Ga6P3Sb2As (C2, no. 5)
functional: PBE0
remark: doubtful: it includes the strain energy of another functional's geometry
energy relative to the composition-weighted average of Ga2PSb and Ga2PAs in their P-4m2 forms: 4.445 meV per atom